First-principles data

At the r²SCAN with spin–orbit coupling level, TlHgI (P4/nmm) shows a spin-orbit-induced spin splitting in the valence band of 0.00 meV, a valence-band spin-splitting constant of 0.00 eV Å, a conduction-band spin splitting of 0.00 meV and a CB spin-splitting coefficient α of 0.00 eV Å.

According to DFT-r2SCAN, ZnNi₈Si₂ (Immm, No. 71) has an abs. cross section per particle volume (small sphere in water, 400–700 nm) of 22 μm²/μm³ and an abs. cross section per particle volume (small sphere in water, 700–1350 nm) of 3.8 μm²/μm³.

At the r²SCAN+rVV10 level, SnY₄Te₂Se (P2/m, No. 10) shows an unscreened intraband plasma energy of 3.66 eV, a minimum Drude plasma frequency over polarization directions of 3.18 eV, a lowest-energy plasmon of 15.76 eV, a total solar absorptance of an opaque surface of 59 %, a visible light transmittance of a 10 nm film of 47 % and a width of the hyperbolic frequency range of 0.00 eV.

At the r²SCAN+rVV10 level, Nb₃TaSe₈ (Pm, No. 6) shows an average electron effective mass of 3.10 mₑ.

According to r²SCAN+rVV10, α-arsenic telluride has an effective mass of electrons along the crystallographic b axis of 0.093 mₑ, an electron mass 17° off the ab-plane normal of 0.30 mₑ and an effective electron mass at 17° to the a direction of 0.67 mₑ. Experimentally, it has an electron mass of 0.36 m_e (300 K).

At the DFT-r2SCAN level, Ta2RhAu (P4mm) shows a worst-axis ρ0λ of 34.7 ×10⁻¹⁶ Ω m².

According to DFT-r2SCAN, Ga₄RhNiY₂ (Amm2, No. 38) has an abs. cross section per particle volume (small sphere in water, 400–700 nm) of 18 μm²/μm³ and an abs. cross section per particle volume (small sphere in water, 700–1350 nm) of 5.8 μm²/μm³.

According to r²SCAN+rVV10 shifted to the HSE06 gap, Cd₂CuCl₆ (C2/m, No. 12) has a long-wavelength refractive index of 1.88, an optical permittivity ε_opt of 3.53, a refractive index at 589 nm of 1.97, a Δn (long-wavelength limit) of 0.058, a birefringence (λ = 589 nm) of 0.079 and a direct-transition absorption onset at α = 1 × 10⁴ cm⁻¹ of 2.39 eV.

According to r²SCAN+rVV10, C₁₀H₁₃CuN₃O₆ (P1̄, No. 2) has a Bader partial charge averaged over N sites of -1.01 e, a Bader partial charge averaged over H sites of 0.24 e, a Bader partial charge averaged over Cu sites of 1.16 e, a Bader partial charge averaged over C sites of 0.58 e and a Bader partial charge averaged over O sites of -1.17 e.

At the DFT-r2SCAN level, ZnNiMg₁₄ (Amm2, No. 38) shows an interband ε2 at 0.5 eV of 82, an interband ε2 at 0.75 eV of 69, an interband ε2 at 1 eV of 88, an interband ε2 at 1.25 eV of 65, an interband ε2 at 1.5 eV of 42 and an interband ε2 at 2 eV of 17.

According to DFT-r2SCAN, Ru₂SrLiO₈ (C2/m, No. 12) has a formation energy per atom of -1.4 eV/atom.

According to DFT-r2SCAN, PdNiZr₄ (P4/mcc, No. 124) has a DOS at EF of 1.00 per eV per atom.

According to DFT-r2SCAN, CrEuO₄ (I4₁/amd, No. 141) has a R(450 nm) of 16 %, a R(550 nm) of 15 %, a R(633 nm) of 13 % and a R(650 nm) of 13 %.

At the DFT-r2SCAN level, SnGa₂La₈ (C2/m, No. 12) shows an abs. cross section per particle volume (small sphere in water, 400–700 nm) of 15 μm²/μm³ and an abs. cross section per particle volume (small sphere in water, 700–1350 nm) of 3.9 μm²/μm³.

At the DFT-r2SCAN level, Ru₅V₇ (Cmmm, No. 65) shows a formation energy per atom of -0.3 eV/atom.

According to DFT-r2SCAN, defect chalcopyrite mercury thiogallate has a sulfur 3p band centre (filled states only, valence band top at zero) of -2.13 eV.